Computed values

Calculations on the complex formed by Mg incorporated on the Hf sublattice and Ta incorporated on the Hf sublattice in monoclinic hafnium(IV) oxide (P21/c) (charge 0, spin 1/2, about C1 symmetry, nucleus: Hf with 7 O at 2.04 to 2.23 Å, 2.23 Å from the atom with the most spin) with PBEsol on HSE06 geometries (remark: this charge is never the stable one; the isotropic part lacks core polarization) yield a ¹⁷⁷Hf Fermi contact hyperfine interaction of -12.9 MHz and a dipolar ¹⁷⁷Hf hyperfine coupling constant T (A∥ = a_iso + 2T) of -0.45 MHz.